DFT results

Task: estimate the transition-state theory on rev-vdW-DF2//r2SCAN+rVV10 result for the reaction Cl* + Hf(MeCp)2Me(OMe) → Me* + Hf(MeCp)2Cl(OMe) (Hf(MeCp)2Me(OMe) = methoxo(methyl)bis(methylcyclopentadienyl)hafnium) on α-cristobalite SiO2(101) with 4.9 Cl per nm² (1.63 nm² cell, gas at 10 Pa) (remark: this method missed its lab check on sticking probabilities; a higher saddle may lie on the way; with estimated vibrations).
Answer: log10(k/s⁻¹) from the adsorbed state at 250 °C -1.3

Task: estimate the transition-state theory on optB88-vdW//r2SCAN+rVV10 result for the reaction MoF6 → MoF5* + F* at a full inhibitor layer of pyridine (bound by pyridine → C5H4N* + ½ H2; 4.6 per nm²) on clean Mo(110) surface (in-plane cell area 1.54 nm², pressure of the gas 10 Pa) (remark: not checked against measurements; each molecule is taken to wait as the bound ion; from a constrained structure, not a true saddle; the adsorbed precursor is ionized, so this holds only at about one per cell; the top may be a constrained point on the way into the layer; with estimated vibrations).
Answer: log10(k/s⁻¹) from the adsorbed state at 400 °C 0.8

Q: What does transition-state theory on optB88-vdW//r2SCAN+rVV10 give for the reaction O-H* + RuO4 → O-RuO3(OH)* on hydroxylated hexagonal La₂O₃(0001) slab with a surface OH concentration of 10.0 nm⁻² (in-plane cell area 1.20 nm², pressure of the gas 10 Pa) (remark: r2SCAN+rVV10 missed its lab check on sticking probabilities; an electron probably moves on adsorption; its electronic state is in doubt; the slab has a lower form; the surface has many forms, and lower ones may exist; with estimated vibrations)?
A: The log10(k/s⁻¹) from the adsorbed state at 250 °C is 7.5.

Task: estimate the transition-state theory on rev-vdW-DF2//r2SCAN+rVV10 result for the reaction [C8H20NSi]* + Hf(NMe2)4 → NMe2* + [C8H20NSi]Hf(NMe2)3* (Hf(NMe2)4 = tetrakis(dimethylamido)hafnium) at a full inhibitor layer of (tert-butyl)(dimethylamino)dimethylsilane (bound by SiMe2(tBu)(NMe2) → SiC8H20N* + ½ H2; 2.0 per nm²) on clean W(110) surface (in-plane cell area 1.48 nm², pressure of the gas 10 Pa) (remark: not checked against measurements; from a constrained structure, not a true saddle; with estimated vibrations).
Answer: log10(k/s⁻¹) from the adsorbed state at 250 °C -31.0

Task: estimate the transition-state theory on optB88-vdW//r2SCAN+rVV10 result for the reaction Hf(NMe2)4 → Hf(NMe2)3* + NMe2* (Hf(NMe2)4 = tetrakis(dimethylamido)hafnium) at a full inhibitor layer of diethyl disulfide (bound by Et2S2 → 2 C2H5S*; 2.5 per nm²) on clean Ru(0001) surface (in-plane cell area 1.57 nm², pressure of the gas 10 Pa) (remark: not checked against measurements; the inhibitors move aside, over an unknown barrier; with estimated vibrations).
Answer: log10(k/s⁻¹) from the adsorbed state at 250 °C -13.9

Task: estimate the transition-state theory on rev-vdW-DF2//r2SCAN+rVV10 result for the reaction [C5H7N2]* + Ru(tmm)(CO)3 → [C5H7N2]Ru(tmm)(CO)2* + CO (Ru(tmm)(CO)3 = tricarbonyl(trimethylenemethane)ruthenium) at a full inhibitor layer of 1,3-dimethylimidazol-2-ylidene (bound by IMe → C5H7N2* + ½ H2; 3.4 per nm²) on clean Cu(111) surface (in-plane cell area 1.48 nm², pressure of the gas 10 Pa) (remark: not checked against measurements; from a constrained structure, not a true saddle; with estimated vibrations).
Answer: log10(k/s⁻¹) from the adsorbed state at 250 °C -27.0

Q: What does transition-state theory on rev-vdW-DF2//r2SCAN+rVV10 give for the reaction Si-H* + GeCl4 → Si-GeCl3* + HCl on Si(110) surface with each topmost Si atom capped by one hydrogen atom (in-plane cell area 1.25 nm², pressure of the gas 10 Pa) (remark: this method missed its lab check on sticking probabilities; with estimated vibrations)?
A: The log10(k/s⁻¹) from the adsorbed state at 250 °C is -8.4.

Task: estimate the transition-state theory on ωB97M-V//r2SCAN+rVV10 result for the reaction O-H* + HfCl4 → O-HfCl3* + HCl at a full inhibitor layer of 1,2,4-triazole (bound by triazole + OH* → C2H2N3* + H2O; 4.2 per nm²) on a-HfO₂ slab with 6.7 surface OH per nm² (in-plane cell area 1.19 nm², pressure of the gas 10 Pa) (remark: not checked against measurements; from a constrained structure, not a true saddle; one patch of a glass that a learned potential made; with estimated vibrations).
Answer: log10(k/s⁻¹) from the adsorbed state at 250 °C -14.1

Task: estimate the transition-state theory on rev-vdW-DF2//r2SCAN+rVV10 result for the reaction O-H* + Ru(cymene)(chd) → O-Ru(chd)(cymene·H)* (Ru(cymene)(chd) = (1,3-cyclohexadiene)(p-cymene)ruthenium) on amorphous Ta2O5 with 4.7 OH per nm² (1.27 nm² cell, gas at 10 Pa) (remark: this method missed its lab check on sticking probabilities; a lower path may exist; one patch of a glass that a learned potential made; the slab has a lower form; with estimated vibrations).
Answer: log10(k/s⁻¹) from the adsorbed state at 250 °C -1.7

Q: What does transition-state theory on rev-vdW-DF2//r2SCAN+rVV10 give for the reaction O-[C3H9Si]* + InMe3 → O-InMe2* + [C3H9Si]Me (InMe3 = trimethylindium) at a full inhibitor layer of (dimethylamino)trimethylsilane (bound by SiMe3(NMe2) + H* → SiC3H9* + C2H7N; 2.7 per nm²), less one molecule per cell, on a-Al₂O₃ slab with 7.2 surface OH per nm² (in-plane cell area 1.11 nm², pressure of the gas 10 Pa) (remark: not checked against measurements; one patch of a glass that a learned potential made; the slab has a lower form; with estimated vibrations)?
A: The log10(k/s⁻¹) from the adsorbed state at 250 °C is -17.5.

Q: What does transition-state theory on rev-vdW-DF2//r2SCAN+rVV10 give for the reaction O-H* + Ru(PhEt)(Et-chd) → O-Ru(Et-chd)(PhEt·H)* (Ru(PhEt)(Et-chd) = (1-ethyl-1,4-cyclohexadiene)(ethylbenzene)ruthenium) on O-covered TiN(111) (1 ML O in the sites the next N layer would occupy), 1/3 of the O carrying H (in-plane cell area 0.93 nm², pressure of the gas 10 Pa) (remark: this method missed its lab check on sticking probabilities; a higher saddle may lie on the way; a structure isn't fully relaxed; crowded by its periodic images; with estimated vibrations)?
A: The log10(k/s⁻¹) from the adsorbed state at 250 °C is -3.6.

Task: estimate the transition-state theory on optB88-vdW//r2SCAN+rVV10 result for the reaction Ru(tmm)(CO)3 → Ru(tmm)(CO)2* + CO (Ru(tmm)(CO)3 = tricarbonyl(trimethylenemethane)ruthenium) at a full inhibitor layer of (dimethylamino)trimethylsilane (bound by SiMe3(NMe2) + H* → SiC3H9* + C2H7N; 2.8 per nm²), less one molecule per cell, on wurtzite CoO(0001) with 5.7 bridging OH per nm² (a model of native cobalt oxide) (in-plane cell area 1.40 nm², pressure of the gas 10 Pa) (remark: not checked against measurements; this method nearly closes the oxide's gap; with estimated vibrations).
Answer: log10(k/s⁻¹) from the adsorbed state at 250 °C -3.5

Task: estimate the transition-state theory on ωB97M-V//r2SCAN+rVV10 result for the reaction RuCp2 → Ru(C5H5)* + C5H5* (opening one of the surface's Si-N bonds; RuCp2 = bis(cyclopentadienyl)ruthenium) on amorphous Si3N4 with 4.3 F and 4.3 NH per nm² (1.16 nm² cell, gas at 10 Pa) (remark: r2SCAN+rVV10 missed its lab check on sticking probabilities; a higher saddle may lie on the way; crowded by its periodic images; its edge-sharing tetrahedra may be unusually reactive; one patch of a glass that a learned potential made; the saddle covers only part of the step; the slab has a lower form; with estimated vibrations).
Answer: log10(k/s⁻¹) from the adsorbed state at 250 °C -16.6

Q: What does transition-state theory on HSE06-D3(BJ)//r2SCAN+rVV10 give for the reaction Ru(tmm)(CO)3 → Ru(tmm)(CO)2* + CO (Ru(tmm)(CO)3 = tricarbonyl(trimethylenemethane)ruthenium) at a full inhibitor layer of acetic acid (bound by AcOH + OH* → C2H3O2* + H2O; 4.1 per nm²), less one molecule per cell, on native oxide of molybdenum, modeled as amorphous MoO₃ with 4.1 OH per nm² (in-plane cell area 1.46 nm², pressure of the gas 10 Pa) (remark: not checked against measurements; a structure isn't fully relaxed; from a constrained structure, not a true saddle; one patch of a glass that a learned potential made; the reference layer relaxed to a lower form; with estimated vibrations)?
A: The log10(k/s⁻¹) from the adsorbed state at 250 °C is -3.2.

Task: estimate the transition-state theory on optB88-vdW//r2SCAN+rVV10 result for the reaction Si-H* + SiH3Cl → Si-SiH3* + HCl on Si₀.₅Ge₀.₅(100)-(2×1) with the dangling bond of each dimer atom saturated by one H (in-plane cell area 1.22 nm², pressure of the gas 10 Pa) (remark: r2SCAN+rVV10 missed its lab check on sticking probabilities; one random arrangement of the alloy; with estimated vibrations).
Answer: log10(k/s⁻¹) from the adsorbed state at 250 °C -3.6

Q: What does transition-state theory on optB88-vdW//r2SCAN+rVV10 give for the reaction HfCl4 → HfCl3* + Cl* at a full inhibitor layer of butanethiol (bound by BuSH + OH* → C4H9S* + H2O; 5.5 per nm²), less one molecule per cell, on hydroxyl-covered wurtzite ZnO(0001) (bridging OH coverage 5.6 nm⁻²) (in-plane cell area 1.44 nm², pressure of the gas 10 Pa) (remark: not checked against measurements; from a constrained structure, not a true saddle; the polar slab has an unscreened field; the top may be a constrained point on the way into the layer; the top of the way in, as none of the reaction's own was located; with estimated vibrations)?
A: The log10(k/s⁻¹) from the adsorbed state at 250 °C is 2.2.

Task: estimate the transition-state theory on rev-vdW-DF2//r2SCAN+rVV10 result for the reaction SiMe3(NMe2) → SiMe3* + NMe2* (SiMe3(NMe2) = (dimethylamino)trimethylsilane) on clean Ta(110) surface (in-plane cell area 1.23 nm², pressure of the gas 10 Pa) (remark: this method missed its lab check on sticking probabilities; a higher saddle may lie on the way; an unconfirmed saddle; with estimated vibrations).
Answer: log10(k/s⁻¹) from the adsorbed state at 250 °C 6.0